- MgCd₂O₃ [Cmc2₁, No. 36], (110) slab: DFT-r2SCAN surface energy 1.1 J/m²
- BaSn₂TeSe₂ [P3̄m1, No. 164]: r2SCAN+rVV10 magnetic moment 0.0 μB per atom
- BaThCuZnSi₂ [P2₁/m, No. 11]: DFT-r2SCAN bulk modulus 74 GPa
- Mn₇Ni₂Al₇ [Pmmm, No. 47], (122) slab: RPBE adsorption energy of H by RPBE -0.67 eV, adsorption energy of N by RPBE -0.89 eV, adsorption energy of H less that of N by RPBE 0.22 eV
- LiIr [P-6m2], (0001) surface: r2SCAN+rVV10 work function 2.5 eV
- TaW₂Pd [P4₂/mmc, No. 131]: DFT-r2SCAN density 16.91 g/cm³, energy above competing phases 344 meV/atom, cohesive energy 6.88 eV/atom, states at Fermi level 1.08 per eV per atom
- GeSi8C9 [P3m1], compare: mixture: RPBE volume in RPBE 10.85 Å³ per atom, formation energy in RPBE -0.082 eV per atom
- NaCaLa4Pt6As6 [P-3m1]: DFT-r2SCAN bulk modulus 82 GPa
- SrCa₂O₃ [Immm, No. 71]: DFT-r2SCAN volume 15 Å³ per atom
- MgNi3Ga2 [P-3m1]: DFT-r2SCAN density 7.58 g/cm³, energy above competing phases 21 meV/atom, cohesive energy 3.89 eV/atom, states at Fermi level 0.49 per eV per atom
- BaSc₃₁S₃₂ [P4/mmm, No. 123]: DFT-r2SCAN density 3.67 g/cm³, energy above competing phases 50 meV/atom, cohesive energy 5.54 eV/atom, states at Fermi level 0.52 per eV per atom
- K₄Bi₃SbO₁₂ [R3, No. 146]: DFT-r2SCAN volume 16 Å³ per atom